DFT results

With PBE+U, we obtain for ordered Hf0.4Ti0.6O2 in R-3m, rhombohedral (at 5 GPa) a calculated minimum direct band gap of 2.302 eV.
With GGA-PBEsol, we obtain for HgCd2F6 in P-3m1, trigonal a G_Hill of 25.61 GPa, a VRH Young's modulus of 71.10 GPa, a C11 of 138.7 GPa, a C12 of 84.70 GPa and a C13 of 94.43 GPa.
With PBE+D3(BJ), we obtain for AlB7N8 in Cmm2, orthorhombic (-1.5% uniaxial strain along [100]) a calculated VBM–CBM gap of 4.03 eV.
With HSE06@PBE, we obtain for ordered Rb0.2Cs0.8I0.6Br0.4 in P4/mmm, tetragonal a calculated minimum direct band gap of 4.598 eV.